Computed values

Crystal	Symmetry	System	Method	Remark	Result
nickel platinum silicide NiPtSi₂	P2₁/m	P interstitial	DFT-r2SCAN	-	relaxation volume Ω_rel of an interstitial phosphorus atom 17.5 Å^3; change in total cell magnetisation on addition of one phosphorus atom 0.00 μ_B
La2MgRuO6	R-3	interstitial P	DFT-r2SCAN	-	relaxation volume Ω_rel of an interstitial phosphorus atom 24.2 Å^3; change in total cell magnetisation on addition of one phosphorus atom -5 μ_B
Co₃S₄ (tricobalt tetrasulfide)	Fd-3m	P interstitial	DFT-r2SCAN	with one Co atom pushed out of its site	relaxation volume Ω_rel of an interstitial phosphorus atom 8.9 Å^3
CsSmSiS4	P212121	interstitial P	r2SCAN+rVV10	with one S atom pushed out of its site	relaxation volume Ω_rel of an interstitial phosphorus atom 32.0 Å^3
Mg-Cd-In compound Mg₂Cd₃In₆	P-1	P interstitial	DFT-r2SCAN	-	relaxation volume Ω_rel of an interstitial phosphorus atom 29.0 Å^3; change in total cell magnetisation on addition of one phosphorus atom 0.00 μ_B
Co-Ni compound Co₇Ni₃	Amm2	P interstitial	DFT-r2SCAN	-	relaxation volume Ω_rel of an interstitial phosphorus atom 16.5 Å^3; change in total cell magnetisation on addition of one phosphorus atom -1.73 μ_B
hexagonal niobium disilicide	-	P interstitial	DFT-r2SCAN	-	relaxation volume Ω_rel of an interstitial phosphorus atom 15.1 Å^3; change in total cell magnetisation on addition of one phosphorus atom 0.00 μ_B
ordered NiGe₀.₁₂₅Si₀.₈₇₅	P-1	P interstitial	DFT-r2SCAN	-	relaxation volume Ω_rel of an interstitial phosphorus atom 19.5 Å^3; change in total cell magnetisation on addition of one phosphorus atom 0.00 μ_B